crystal  symmetry  theory  remark  ΔE_mix vs. P-31m BaSrAl4O8 and P-31m BaSrGa4O8 [meV atom⁻¹]
BaSrAlGa3O8  P3  r2SCAN  doubtful: the cell and its end members may not have kept one structure  1.108